Simulation summary

monoclinic AuCo3Sn4 (C2/m) by PBE → density of states within about 0.2 eV of the Fermi level 0.740 states/eV per atom
tetragonal ordered Si0.5Ge2.5N4 (I-4), under biaxial strain of +1.5% in the (001) plane by PET-MAD-S 1.6 (machine-learned potential) → volume 11.1 Å³ per atom
layered perovskite Sr2MoO4 (I4/mmm) by PBEsol → formation energy -2.62 eV per atom
BeCdHgSe3 (P3m1) by r2SCAN → volume 24.9 Å³ per atom
orthorhombic ScPb2TaO6 (Amm2), uniaxial strain ε = +1% along [001] by PBEsol0 → calculated smallest direct gap 4.556 eV
zinc-blende Si0.5Ge0.5 by LDA (remark: doubtful: it includes the strain energy of another functional's geometry) → energy relative to the I-4m2 structure -1.40 meV/atom
tetragonal Ag2CuAl (I-4m2) by r2SCAN+rVV10 → volume 15.0 Å³ per atom
orthorhombic PtAgNiAl (Pmmm) by PET-OMat-S (machine-learned potential) → volume 14.3 Å³ per atom
tetragonal CuGaSn (I4mm) by AM05 → formation energy 0.07 eV per atom
orthorhombic LaTiNO2 (Pmma) by r2SCAN → volume 12.3 Å³ per atom
stannite Cu2CdSnS4 (I-42m), -1.2% biaxial strain in the (001) plane by PBE+D3 → calculated band gap 0.00 eV [experimental value: unstrained Cu2CdSnS4 (I-42m): band gap = 1.37 eV]
tetragonal Sr2TiNbO6 (P4/mmm), uniaxial strain ε = -1.6% along [100] by PBE → density of states within about 0.2 eV of the Fermi level 0.201 states/eV per atom, energy relative to the unstrained cell 3.337 meV/atom, uniaxial stress, positive in tension -5.071 GPa